We ran r2SCAN+rVV10 on cesium tin fluoride (space group Pm-3m) and found that its net magnetic moment μ is 0.00 Bohr magnetons per atom. When Ni3Li2Si (space group P-3m1) is calculated with DFT (PBE), the net magnetic moment μ is 0.00 Bohr magnetons per atom. When Zr3CN2 (space group P-3m1) is calculated with DFT (PBEsol), the net magnetic moment μ is 0.00 Bohr magnetons per atom. When Sn2SeI2 (space group R-3m) is calculated with rev-vdW-DF2, the net magnetic moment μ is 0.00 Bohr magnetons per atom. We ran DFT (r2SCAN) on Na2GeWN4 (space group Pc) and found that its net magnetic moment μ is 0.00 Bohr magnetons per atom. We ran r2SCAN+rVV10 on BiSrS2Br (space group Pnma) and found that its net magnetic moment μ is 0.00 Bohr magnetons per atom. When HgPd2PtS4 (space group P21/c) is calculated with DFT (r2SCAN), the net magnetic moment μ is 0.00 Bohr magnetons per atom. We ran r2SCAN+U on cesium lithium molybdate (space group Pc) and found that its net magnetic moment μ is 0.00 Bohr magnetons per atom. When Co2CaB2 (space group Fddd) is calculated with DFT (r2SCAN), the net magnetic moment μ is 0.00 Bohr magnetons per atom. We ran rev-vdW-DF2 on PtBaBr4 (space group I4/mcm) and found that its net magnetic moment μ is 0.00 Bohr magnetons per atom. We ran hybrid DFT (HSE06) on RbInC2O6 (space group C2/c) and found that its net magnetic moment μ is 0.00 Bohr magnetons per atom. We ran DFT (r2SCAN) on Zn3Y2P4 (space group P6_3/mmc) and found that its net magnetic moment μ is 0.00 Bohr magnetons per atom. When MoMgB3 (space group Cmcm) is calculated with DFT (r2SCAN), the net magnetic moment μ is 0.00 Bohr magnetons per atom. We ran DFT (PBE) on ZnSr2P2 (space group P-6m2) and found that its net magnetic moment μ is 0.00 Bohr magnetons per atom. When HfAgTlTe3 (space group Cmc2_1) is calculated with DFT (r2SCAN), the net magnetic moment μ is 0.00 Bohr magnetons per atom. We ran DFT (PBEsol) on In7Nb2C (space group P-3m1) and found that its net magnetic moment μ is 0.00 Bohr magnetons per atom. We ran DFT (r2SCAN) on Sn2TlRh3 (space group P6/mmm) and found that its net magnetic moment μ is 0.00 Bohr magnetons per atom. We ran r2SCAN+rVV10 on Li2SbAsTe4 (space group Cm) and found that its net magnetic moment μ is 0.00 Bohr magnetons per atom. When danburite (CaSi2B2O8) is calculated with DFT (r2SCAN), the net magnetic moment μ is 0.00 Bohr magnetons per atom. We ran DFT (r2SCAN) on CaZnAl (space group Imma) and found that its net magnetic moment μ is 0.00 Bohr magnetons per atom. When LiBeH6B (space group C2) is calculated with DFT (r2SCAN), the net magnetic moment μ is 0.00 Bohr magnetons per atom. We ran BEEF-vdW on CoReP (space group Pnma) and found that its net magnetic moment μ is 0.00 Bohr magnetons per atom. When In4AuLi (space group P4/nbm) is calculated with DFT (r2SCAN), the net magnetic moment μ is 0.00 Bohr magnetons per atom. When W2CrB4 (space group Immm) is calculated with DFT (r2SCAN), the net magnetic moment μ is 0.00 Bohr magnetons per atom. We ran DFT (r2SCAN) on NaBiO3 (space group Cmcm) and found that its net magnetic moment μ is 0.00 Bohr magnetons per atom. We ran DFT (r2SCAN) on ZnMoO4 (space group P2/c) and found that its net magnetic moment μ is 0.00 Bohr magnetons per atom. We ran DFT (r2SCAN) on Sn3Y4Si (space group Amm2) and found that its net magnetic moment μ is 0.00 Bohr magnetons per atom. When As8O13 (space group Pmn2_1) is calculated with r2SCAN+D4, the net magnetic moment μ is 0.00 Bohr magnetons per atom. When BiAu2P2 (space group Cmcm) is calculated with DFT (r2SCAN), the net magnetic moment μ is 0.00 Bohr magnetons per atom. When Lu2Cd3Sn3 (space group R-3m) is calculated with r2SCAN+rVV10, the net magnetic moment μ is 0.00 Bohr magnetons per atom. We ran DFT (r2SCAN) on Ru3Ti4Hf (space group Im-3m) (remark: the magnetic order is undecided) and found that its net magnetic moment μ is 0.16 Bohr magnetons per atom. When Sb7As5O18 (space group Pc) is calculated with HSE06+D3, the net magnetic moment μ is 0.00 Bohr magnetons per atom.